Simulation summary

| crystal | space group | case | method | ionization potential [eV] | measured |
|---|---|---|---|---|---|
| scandium orthotantalate | No. 65 | (100) surface plane, slab thickness = 6.7 Å | GGA-PBE | 6.98 | - |
| Cs2LiCl3 | Cmcm | (110) surface, 8.4 Å film | GGA-PBE | 5.28 | - |
| silicon dioxide | No. 141 | (100) surface plane, slab thickness = 7.1 Å | GGA-PBE | 7.17 | SiO2 (amorphous): ionisation energy 9.4 eV |
| InGaAlAs<sub>3</sub> | - | slab cut parallel to the (010) plane, t<sub>film</sub> ≈ 10 Å, surface ∥ parent {100}_tet, Sb replacing the outermost As | HSE06@PBE | 4.69 | - |